DFT results

YMnGa [P-62m] by r²SCAN, by a search for non-collinear orders -> total magnetization from a noncollinear calculation 0.00 μB per formula unit
trigonal CoCdS₂ [P3m1] by r²SCAN, by a search for non-collinear orders -> total magnetization from a noncollinear calculation 0.00 μB per formula unit
rhombohedral Cr₂Mn₂NiSe₆ [R3̄] by r²SCAN, by a search for non-collinear orders -> total magnetization from a noncollinear calculation 14 μB per formula unit
orthorhombic InMnNaS₃ [Cmcm] by r²SCAN, by a search for non-collinear orders -> total magnetization from a noncollinear calculation 0.00 μB per formula unit